Computed values

Within r²SCAN+DMFT at 600 K with a fixed double counting, VCo (Pm-3m) (double counting: fixed, kelvin: 600) is found to have a magnetic-ion contribution to the states at the poorer edge of the DMFT gap (0 if there is no gap or a wide band sets it) of 0.00 %.
RuGaO$_4$ (P2$_1$/c) (double counting: following, kelvin: 600) was studied in r²SCAN+DMFT at 600 K, where its magnetic-ion contribution to the states at the poorer edge of the DMFT gap (0 if there is no gap or a wide band sets it) equals 0.00 %.
tricobalt boride (Pnma) (double counting: fixed, kelvin: 600) was studied in r²SCAN+DMFT at 600 K with a fixed double counting, where its magnetic-ion contribution to the states at the poorer edge of the DMFT gap (0 if there is no gap or a wide band sets it) equals 0.00 %.
Within r²SCAN+DMFT at 600 K with a fixed double counting, Ni$_7$Fe (Fm$\bar{3}$m) (double counting: fixed, kelvin: 600) is found to have a magnetic-ion contribution to the states at the poorer edge of the DMFT gap (0 if there is no gap or a wide band sets it) of 0.00 %.